DFT results

With DFT-LDA, we obtain for monolayer MgBr₂ sliding on monolayer HfSe₂ from the antiparallel AbC AcB to the antiparallel AbC BaC configuration (bottom-up stacking notation, uppercase anions, strained into a commensurate 1×1 cell) (remark: not checked against measurements) a maximum lateral shear stress between the layers, starting from AbC AcB stacking of 310 MPa.
Calculations on a bilayer of GaSe-type GaInSe2 (Se-In-Ga-Se from the bottom) on GaSe-type GaInSe2 (Se-Ga-In-Se from the bottom) sliding from AbbA BccB to AbbA CaaC stacking (sites lettered from the bottom, anions in capitals) with r2SCAN+rVV10 (remark: not checked against measurements; the shear stress is rough) yield a maximum lateral force per unit area during interlayer sliding of 248 MPa.